Crystal & Space group & System & Method & Result \\
\hline
D019 WCo₃ & - & biaxially strained by -2.4% in the (0001) plane & PBEsol+DMFT & largest persistent d-electron local moment in the paramagnet 0.200 μB; maximum equal-time d-shell moment 1.439 μB; quasiparticle mass enhancement 1/Z 1.474 \\
MgVSe2 & C2/m & - & PBEsol+DMFT & largest persistent d-electron local moment in the paramagnet 2.975 μB; maximum equal-time d-shell moment 3.093 μB \\
Sc2OsPd & P4/mmm & - & PBEsol+DMFT & largest persistent d-electron local moment in the paramagnet 0.000 μB; maximum equal-time d-shell moment 0.728 μB; quasiparticle mass enhancement 1/Z 1.004 \\
Zr₅FeZn₄ & No. 123 & - & PBEsol+DMFT & largest persistent d-electron local moment in the paramagnet 0.610 μB; maximum equal-time d-shell moment 1.798 μB; quasiparticle mass enhancement 1/Z 1.356 \\